Simulation summary

crystal & space group & system & functional & remark & result \\
\hline
MnNi$_3$Pd & I4mm & - & MACE-MPA-0 (machine-learned potential) & - & c$_{11}$ 145.7 GPa; c$_{12}$ 176.6 GPa; c$_{13}$ 145.0 GPa; c$_{33}$ 205.5 GPa; c$_{44}$ 105.7 GPa \\
Sc4N2Te3 & Pnma & -3% uniaxial strain along [100] & DFT-PBEsol & - & theoretical smallest valence-to-conduction band gap at the same k-point 0.936 eV \\
CdAsP & I2$_1$2$_1$2$_1$ & - & mBEEF & - & enthalpy of formation -0.1 eV per atom \\
Nb$_5$Ni$_2$ & I4/mmm & at 8 GPa & DFT-r2SCAN & - & volume change -3.853 % \\
SrGeS$_3$ & Pm$\bar{3}$m & - & TM & - & enthalpy of formation -0.9 eV per atom \\
MoReS$_4$ & - & ultrathin sheet & DFT (LDA) & - & N(E) within ~0.2 eV of E$_F$ 0.587 states/eV per atom \\
As$_{10}$Te$_3$ & R$\bar{3}$m & at 1.5 GPa & r²SCAN+D3(BJ) & - & a-axis lattice constant 3.848 angstrom; length of lattice vector c 69.61 angstrom; volumetric mass density 6.317 g cm⁻³; mean nearest-neighbour distance 2.643 angstrom; minimum first-shell distance around Te 2.768 angstrom; longest Te bond length in the first coordination shell 2.926 angstrom \\
HfTi$_2$Zn$_2$Al$_2$ & C2/m & +2.25% biaxial strain in the (001) plane & DFT-PBEsol & - & theoretical bandgap energy 0.0 eV \\
Hf$_6$Zn$_7$ & R$\bar{3}$m & - & DFT-r2SCAN & - & N(E) within ~0.4 eV of E$_F$ 0.784 states/eV per atom; VRH shear modulus G 61.38 GPa; aggregate Young's modulus Y (VRH) 157.0 GPa; c$_{11}$ 208.6 GPa; c$_{12}$ 79.89 GPa; c$_{13}$ 75.59 GPa \\
Pd3AuSn2Sb6 & R-3 & - & optB88-vdW & - & N(E) within ~0.4 eV of E$_F$ 0.460 states/eV per atom \\
Co$_2$PtNi & Amm2 & -3% biaxial strain in the (100) plane & SOGGA & doubtful: the average over energy may be far from the value at the Fermi level itself, and can even change the other way & N(E) within ~0.2 eV of E$_F$ 0.997 states/eV per atom; spin polarization P close to the Fermi level -66.21 % \\
AgSe & I4/m & - & HSE12s & - & N(E) within ~0.2 eV of E$_F$ 0.290 states/eV per atom \\
RbRuF6 & R-3m & - & DFT-HSE06 & - & magnetization M 0.4 μ_B/atom \\
Ti$_2$CoPt$_2$CuAl$_2$ & P$\bar{4}$m2 & +4.5% shear strain between [001] and [100] & PET-OMat-S (machine-learned potential) & not the ground state & elastic strain energy 7.531 meV atom⁻¹; shear stress σ$_s$ 3.773 GPa \\
Ca$_2$MnO$_3$ & Immm & +3.6% uniaxial strain along [010] & optB88-vdW+U & - & largest single-site spin moment (m$_{max}$) 4.603 Bohr magnetons \\
RhGeS & P2$_1$/c & on the lattice of RhSnS & DFT-PBEsol & - & onset of the high-absorption region (α ≥ 10/μm) 0.753 eV; power reflection coefficient at 589 nm 53.08 %; refractive index at 589 nm 4.620; extinction coefficient at 589 nm 2.792; refractive index at 193 nm 1.253; extinction coefficient at 193 nm 1.816 \\
Nb$_4$W$_2$Mo$_3$ & P$\bar{3}$m1 & - & PET-OMAD-S (machine-learned potential) & - & K$_0$ 215 GPa \\
Sn4SeS5Te2 & P1 & - & r²SCAN+SOC & doubtful: it includes the strain energy of another functional's geometry & enthalpy of formation -0.4 eV per atom \\
ZnAlPSe & R3m & - & MACE-MPA-0 (machine-learned potential) & - & K$_0$ 75 GPa \\
Pb$_3$Zn$_2$Te$_5$ & R$\bar{3}$m & - & DFT-r2SCAN & - & volumetric mass density 7.696 g cm⁻³; mean nearest-neighbour distance 3.076 angstrom; a-axis lattice constant 4.359 angstrom; length of lattice vector c 54.69 angstrom; mean bond length between the Zn site and its 6 nearest neighbours 2.954 angstrom \\
Hf2VS4Se2 & P3m1 & - & r²SCAN+D3(BJ) & - & largest single-site spin moment (m$_{max}$) 1.200 Bohr magnetons \\
carbon dioxide-I & - & +3% uniaxial strain along [110], other dimensions held & r²SCAN+D3(BJ) & - & m$_e$* 0.70 mₑ \\
Al$_5$Ga$_3$N$_8$ & C222 & -1.5% uniaxial strain along [100] & DFT-HSE06 & - & theoretical smallest valence-to-conduction band gap at the same k-point 3.703 eV; elastic strain energy 3.334 meV atom⁻¹; uniaxial normal stress (compression negative) -8.016 GPa \\
SbInF$_6$ & R$\bar{3}$ & -2.25% biaxial strain in the (0001) plane & DFT-PBEsol & doubtful & m$_e$* 0.68 mₑ \\
Pt$_8$GaGe$_2$ & Immm & - & PET-OMat-S (machine-learned potential) & - & K$_0$ 186 GPa \\
Nb4Ru5Al & P4/mmm & - & PET-OMat-S (machine-learned potential) & - & VRH shear modulus G 59.89 GPa; aggregate Young's modulus Y (VRH) 164.7 GPa; c$_{11}$ 290.6 GPa; c$_{12}$ 184.7 GPa; c$_{13}$ 192.3 GPa; c$_{33}$ 254.1 GPa \\
Mg$_2$GaO$_4$ & I4/mmm & - & DFT-PBEsol & - & volume 11 Å³/atom \\
PbMgSe$_2$ & Amm2 & on the lattice of PbCdSe2 & rev-vdW-DF2 & - & orientationally averaged effective hole mass (harmonic average) 0.174 mₑ \\
TlRhCrO$_6$ & P312 & - & PBEsol+U & doubtful & magnetization M 0.0 μ_B/atom \\
FeRhPdMn & I-4m2 & - & DFT-PBEsol & - & N(E) within ~0.2 eV of E$_F$ 0.748 states/eV per atom; Fermi velocity averaged over the Fermi surface 3.091 10⁵ m/s; spin polarization P close to the Fermi level 34.82 %; largest single-site spin moment (m$_{max}$) 3.309 Bohr magnetons \\
Pt$_2$Zn & P6$_3$/mmc & - & DFT-PBEsol & - & volume 15 Å³/atom \\
AuGeSb & F$\bar{4}$3m & - & MACE-MPA-0 (machine-learned potential) & - & volume 24 Å³/atom \\